DFT results

According to r2SCAN+rVV10, perovskite-structured CaTiO3 ((001)-oriented Pm film, misfit strain u_m = -1%) (remark: not checked against measurements) has an effective coordination number of Ti of 6, a maximum deviation of titanium from its ideal crystallographic position of 0.05 Å and a maximum deviation of oxygen from its ideal crystallographic position of 0.46 Å.

At the r2SCAN+rVV10 level, TiO2:Al (rutile, 2 Al_Ti + 1 V_O in 16 f.u.) (most stable candidate in the search, -1% biaxially strained (100) layer with monoclinic Cm symmetry) (remark: not checked against measurements; the rutile cell can't hold a distortion that may lower it) shows an effective coordination number of Ti of 5.6, a maximum deviation of titanium from its ideal crystallographic position of 0.38 Å and a maximum deviation of oxygen from its ideal crystallographic position of 0.18 Å.

At the r2SCAN+rVV10 level, polar orthorhombic HfO2 with Ti substituting for 6.25% of the cations (in-plane cell vectors of the polar phase's (001) plane scaled by -2% biaxial strain, own orientation of lowest energy, one special quasi-random Hf30Ti2O64 cell) shows an effective coordination number of Ti of 6.0, a d_mean(Ti), bond length of 2.017 Å, an effective coordination number of Hf of 6.7, a d_mean(Hf), bond length of 2.128 Å, an effective coordination number of O of 3.4 and a d_mean(O), bond length of 2.118 Å.

At the r2SCAN+rVV10 level, tetragonal (P42/nmc) Hf0.5Zr0.5O2 doped with 12.5 at.% Ti (cation basis) (in-plane cell vectors of the polar phase's (001) plane scaled by 0% biaxial strain, own orientation of lowest energy, one special quasi-random Hf14Zr14Ti4O64 cell) (remark: the tetragonal cell is distorted, and is tetragonal only on average) shows an effective coordination number of Ti of 4.7, a d_mean(Ti), bond length of 1.908 Å, an effective coordination number of Hf of 6.3, a d_mean(Hf), bond length of 2.111 Å, an effective coordination number of Zr of 6.6 and a d_mean(Zr), bond length of 2.139 Å.